When cubic Ti₃MnPt₁₂ (space group #229) (at the lattice parameters of MnCr₃Pt₁₂) is calculated with MACE-MPA-0 (machine-learned potential), the B_0 is 266 GPa.
We ran r2SCAN meta-GGA on tetragonal IrPdGe (space group #129) (+1% biaxial strain parallel to (100)) and found that its volume is 15.9 Å3/atom.
We ran DFT (PBEsol) on hexagonal niobium monotelluride (space group #194) (-1% biaxial strain parallel to (11-20)) and found that its volume is 22.5 Å3/atom.
We ran r2SCAN meta-GGA on orthorhombic Ag₅PO₄F₂ (space group #38) (uniaxially strained by +1.5% along [100]) and found that its E_strain is 0.627 meV per atom and its uniaxial stress (tension positive) is 0.961 GPa.
We ran DFT (PBEsol) on tetragonal La₂Ir₄GeSn₃ (space group #115) and found that its volume is 20.8 Å3/atom.
We ran HSE06 hybrid DFT on orthorhombic BeSnPAs (space group #24) and found that its electron band mass is 0.30 m₀.
We ran r2SCAN meta-GGA on tetragonal FePt₂Ni (space group #139) and found that its net magnetic moment μ is 1.23 μ_B/atom.
When Sr3TiFe2O9 (space group P4/mmm) (-0.8% uniaxial strain along [110]) is calculated with PET-OMat-S (machine-learned potential), the volume is 12.0 Å3/atom.
When rhombohedral Zr₇C₃N₄ (space group #166) (under uniaxial strain of -1.5% in the [11-20] direction, other dimensions fixed) is calculated with DFT (PBEsol), the electronic density of states near the Fermi level (within about 0.4 eV) is 0.264 states/eV per atom, the E_strain is 4.458 meV per atom and the uniaxial stress (tension positive) is -7.617 GPa.
We ran DFT (PBEsol) on K2H4FeS2O10 (space group P-1) and found that its computed E_gap is 0.22 eV.
When cubic Ir₇In (space group #225) is calculated with r2SCAN meta-GGA, the mass density is 20.44 g/cc, the ⟨d_NN⟩ is 2.758 Å, the a-axis length is 7.800 Å and the mean In-site bond distance (CN = 12) is 2.758 Å.
When trigonal SnTiPtSe₆ (space group #162) is calculated with rSCAN (remark: doubtful: it includes the strain energy of another functional's geometry), the enthalpy of formation is -0.70 eV/atom.